Computed values

r2SCAN run on NiRhZnIn (Pmmm) finished: density of states at the Fermi level = 0.25 per eV per atom
r2SCAN run on Sc5SiSe5 (C2/m, monoclinic) finished: density of states at the Fermi level = 0.23 per eV per atom
r2SCAN run on Mn2MoGa (P4/mmm, tetragonal) finished: density of states at the Fermi level = 0.60 per eV per atom
r2SCAN run on ScHf2Co3 (P-3m1, trigonal) finished: density of states at the Fermi level = 0.40 per eV per atom
r2SCAN run on Ba2Mg5In3 (Ibam, orthorhombic) finished: density of states at the Fermi level = 0.56 per eV per atom
r2SCAN run on Pd9CuGa2 (P4/mmm) finished: density of states at the Fermi level = 0.95 per eV per atom
r2SCAN+rVV10 run on Nd2BiN (P4/nmm, tetragonal) finished: density of states at the Fermi level = 0.12 per eV per atom
r2SCAN run on MnAmSe3 (Cmcm, orthorhombic) finished: density of states at the Fermi level = 0.73 per eV per atom
r2SCAN run on CaZn4Al2 (I4/mmm, tetragonal) finished: density of states at the Fermi level = 0.37 per eV per atom
r2SCAN run on Sc3MoC3 (Cmcm, orthorhombic) finished: density of states at the Fermi level = 0.53 per eV per atom
r2SCAN run on DyNi4Cd (F-43m, cubic) finished: density of states at the Fermi level = 0.51 per eV per atom
r2SCAN run on SrMg22Zn6 (Fm-3m, cubic) finished: density of states at the Fermi level = 0.39 per eV per atom
r2SCAN run on Sc5Hf3N8 (R-3m, rhombohedral) finished: density of states at the Fermi level = 0.20 per eV per atom
r2SCAN run on Ni15Ge4Si (P4/mmm, tetragonal) finished: density of states at the Fermi level = 0.47 per eV per atom
r2SCAN run on Ti2MnCu (P4/mmm, tetragonal) finished: density of states at the Fermi level = 1.16 per eV per atom
r2SCAN+rVV10 run on TlCuAsSe3 (P2_1/m, monoclinic) finished: density of states at the Fermi level = 0.40 per eV per atom
r2SCAN run on VPd5Au4 (P4/mmm, tetragonal) finished: density of states at the Fermi level = 0.62 per eV per atom
r2SCAN run on Sr2Mg5Ga3 (Cmc2_1, orthorhombic) finished: density of states at the Fermi level = 0.41 per eV per atom
r2SCAN run on BaRu2BP (I4mm) finished: density of states at the Fermi level = 0.20 per eV per atom
r2SCAN run on Hf4IrCu3 (Pmmm) finished: density of states at the Fermi level = 0.88 per eV per atom
r2SCAN run on TaMnPt2 (P4/mmm, tetragonal) finished: density of states at the Fermi level = 0.27 per eV per atom
r2SCAN+rVV10 run on Ca4PtBiO (I4mm, tetragonal) finished: density of states at the Fermi level = 0.39 per eV per atom
r2SCAN run on ZrGaAl (Pnma, orthorhombic) finished: density of states at the Fermi level = 0.17 per eV per atom
r2SCAN run on FeNi3Rh (P1) finished: density of states at the Fermi level = 0.82 per eV per atom